First-principles data

Compound, Symmetry, Theory, Remark, Effective mass of electrons [m_0]
Zn5CdB2P2O14, P1, r2SCAN, -, 0.45
C26H26Br2N2Te3, P-1, PBEsol+D3(BJ), doubtful, 1.57
rhombohedral Sc₃Ag₃ReSe₈ (scandium silver rhenium selenide), #166, r2SCAN, doubtful, 0.74
cubic NaBaZrNbO₆, #216, PBEsol, -, 0.48